Simulation summary

According to r²SCAN+rVV10, Ca3As2 (R-3c) has a ΔEf of -1.32 eV per atom.
According to r²SCAN, Ni2ZrSi (P63/mmc) has an electronic density of states at the Fermi level N(EF) of 0.63 per eV per atom.
At the r²SCAN level, YSc2HfN4 (P2/m) shows a mean Bader charge on yttrium atoms of 1.88 e, a mean Bader charge on scandium atoms of 1.83 e, a mean Bader charge on hafnium atoms of 2.22 e and a mean Bader charge on nitrogen atoms of -1.94 e.
At the r²SCAN level, Na3Y3TeS8 (R-3m) shows an average Bader volume per Na atom of 9.4 Å^3, an average Bader volume per Y atom of 14.4 Å^3, an average Bader volume per Te atom of 19.3 Å^3 and an average Bader volume per S atom of 33.4 Å^3.
According to r²SCAN shifted to the HSE06 gap, Y2(SeO4)3 (yttrium selenate) (R-3c) has a RI (long-wavelength limit) of 1.57, an electronic part of the relative permittivity (εel) of 2.45, a RI at 589 nm of 1.58, a Δn(λ → ∞) of 0.000, a refractive-index anisotropy at 589 nm of 0.000 and an Abbe number Vd of 53.
According to r²SCAN+rVV10, La5Ga2Te2 (Cmce) has a ΔEf of -1.14 eV per atom.
At the r²SCAN level, MoCoP2 (Pnma) shows a color coordinate L* of 75, a color coordinate a* of -1, a yellowness (b*) of 1 and a CIE 1976 a,b chroma of 1.
According to r²SCAN+rVV10, C13H10O3 (P-1) has an electron m* at 14° relative to the a–b plane normal of 4.7 m_0, an effective electron mass at 18° to the [1−10] direction of 17 m_0 and an effective electron mass at 14° to the [110] direction of 34 m_0.
At the r²SCAN level, LaRh2Si (Cmcm) shows a silicon 3p occupation number per atom of 2.7 and a band center ε_3p − EF of occupied Si states of -3.70 eV.
According to r²SCAN, K5YbMo4O16 (C2/c) has a molybdenum 4d occupation number per atom of 3.4, a mean energy of the filled molybdenum 4d states measured from the valence band edge of -3.61 eV, an oxygen 2p occupation number per atom of 4.8 and a mean energy of the filled oxygen 2p states measured from the valence band edge of -1.92 eV.
According to r²SCAN, Y2Pt12Si7 (P-3) has an average Bader volume per Y atom of 14.1 Å^3, an average Bader volume per Pt atom of 19.9 Å^3 and an average Bader volume per Si atom of 9.4 Å^3.
At the r²SCAN level, Pd8Cu (I4/mmm) shows a net magnetic moment μ of 0.05 μB/atom.
At the r²SCAN level, CuIn (P6/mmm) shows an EFG Vzz (Cu) of -2.19 ×10²¹ V/m², a Cu quadrupolar asymmetry parameter ηQ of 0.55, a magnitude of the Cu quadrupole coupling constant of 11.7 MHz and a highest-frequency Cu NQR line of 6.11 MHz.
At the r²SCAN+U level, La3CeCu2O8 (P4mm) shows a partial DOS of La 5d states at EF per eV and La atom of 0.004, a partial DOS of La 4f states at EF per eV and La atom of 0.002, a partial DOS of Ce 5d states at EF per eV and Ce atom of 0.008, a partial DOS of Ce 4f states at EF per eV and Ce atom of 2.34, a partial DOS of Cu 3d states at EF per eV and Cu atom of 0.31 and a partial DOS of O 2p states at EF per eV and O atom of 0.061.
At the r²SCAN level, Nb4AuSnB2 (P-6m2) shows a theoretical band gap of 0.00 eV.
At the r²SCAN level, MgFe6Ga6 (Immm) shows a ΔEf of -0.14 eV per atom.
At the r²SCAN level, VPtGa (Cmmm) shows a nearest-neighbour bond length d(Pt–Ga) of 2.64 Å and a nearest-neighbour V–V distance of 2.64 Å.
At the r²SCAN+rVV10 level, C8H10N2O7S (P-1) shows a CBM effective mass of 14.00 m_0.
According to r²SCAN, Ta2VPtN (P4/mmm) has a net magnetic moment μ of 0.00 μB/atom.
According to r²SCAN, CaRh4Sb12 (Im-3) has a Fermi-level DOS including spin-orbit effects of 0.35 per eV per atom.
According to r²SCAN+U, ZnFeVO4 (C2/m) has a compression modulus of 186 GPa.
According to r²SCAN+rVV10, KRaTaS4 (P21/m) has a hole mass along the b-axis of 0.74 m_0, a hole effective mass along a direction 7° from [10−1] of 2.3 m_0 and a hole effective mass along a direction 6° from [101] of 13 m_0.
At the r²SCAN level, Ba2CoZn4 (I4/mmm) shows a resistivity × MFP, worst axis of 50.7 ×10⁻¹⁶ Ω m².
At the r²SCAN level, Mg3Pd3Ga2 (Cmcm) shows an interband imaginary permittivity ε″ at 3 eV of 9.3 and an interband imaginary permittivity ε″ at 5 eV of 4.3.